r2SCAN+rVV10 with HSE06 band edges run on cubic Co2FeGa(110)/orthorhombic MoO3(100) interface (remark: this method failed a lab check: a barrier's change between two metals on one substrate) finished: barrier height Φ_Bn = 0.232 eV, barrier height Φ_Bp = 2.97 eV